{"compound": "Rb3Tl3As2", "space_group": "Cmcm", "method": "r2SCAN+rVV10", "optical absorption per unit volume of a small spherical particle in water between 400 and 700 nm [μm²/μm³]": 12, "optical absorption per unit volume of a small spherical particle in water between 700 and 1350 nm [μm²/μm³]": 4.5}
{"compound": "dicobalt arsenide", "space_group": "Fm-3m", "method": "r²SCAN", "optical absorption per unit volume of a small spherical particle in water between 400 and 700 nm [μm²/μm³]": 18, "optical absorption per unit volume of a small spherical particle in water between 700 and 1350 nm [μm²/μm³]": 5.7}
{"compound": "Mg5Ag4Sn", "space_group": "P4/mmm", "method": "r²SCAN", "optical absorption per unit volume of a small spherical particle in water between 400 and 700 nm [μm²/μm³]": 12, "optical absorption per unit volume of a small spherical particle in water between 700 and 1350 nm [μm²/μm³]": 1.8}
{"compound": "Y3Ag2Ga", "space_group": "P4/mmm", "method": "r²SCAN", "optical absorption per unit volume of a small spherical particle in water between 400 and 700 nm [μm²/μm³]": 23, "optical absorption per unit volume of a small spherical particle in water between 700 and 1350 nm [μm²/μm³]": 6.3}
{"compound": "HfTiNi4", "space_group": "F-43m", "method": "r²SCAN", "optical absorption per unit volume of a small spherical particle in water between 400 and 700 nm [μm²/μm³]": 14, "optical absorption per unit volume of a small spherical particle in water between 700 and 1350 nm [μm²/μm³]": 2.5}
{"compound": "Sr3IrC4", "space_group": "C2/m", "method": "r²SCAN", "optical absorption per unit volume of a small spherical particle in water between 400 and 700 nm [μm²/μm³]": 13, "optical absorption per unit volume of a small spherical particle in water between 700 and 1350 nm [μm²/μm³]": 6.3}
{"compound": "Ca2Zn3Ga", "space_group": "Fmmm", "method": "r²SCAN", "optical absorption per unit volume of a small spherical particle in water between 400 and 700 nm [μm²/μm³]": 38, "optical absorption per unit volume of a small spherical particle in water between 700 and 1350 nm [μm²/μm³]": 3.3}
{"compound": "Y2B3C", "space_group": "Pmm2", "method": "r²SCAN", "optical absorption per unit volume of a small spherical particle in water between 400 and 700 nm [μm²/μm³]": 15, "optical absorption per unit volume of a small spherical particle in water between 700 and 1350 nm [μm²/μm³]": 12}
{"compound": "Y2Pt12Si7", "space_group": "P-3", "method": "r²SCAN", "optical absorption per unit volume of a small spherical particle in water between 400 and 700 nm [μm²/μm³]": 16, "optical absorption per unit volume of a small spherical particle in water between 700 and 1350 nm [μm²/μm³]": 5.0}
{"compound": "Y4GaSn3", "space_group": "Pmm2", "method": "r²SCAN", "optical absorption per unit volume of a small spherical particle in water between 400 and 700 nm [μm²/μm³]": 14, "optical absorption per unit volume of a small spherical particle in water between 700 and 1350 nm [μm²/μm³]": 7.8}
{"compound": "Sc2HfRu2", "space_group": "Cmmm", "method": "r²SCAN", "optical absorption per unit volume of a small spherical particle in water between 400 and 700 nm [μm²/μm³]": 13, "optical absorption per unit volume of a small spherical particle in water between 700 and 1350 nm [μm²/μm³]": 4.6}
{"compound": "MgPtIn4", "space_group": "Cmcm", "method": "r²SCAN", "optical absorption per unit volume of a small spherical particle in water between 400 and 700 nm [μm²/μm³]": 10, "optical absorption per unit volume of a small spherical particle in water between 700 and 1350 nm [μm²/μm³]": 3.0}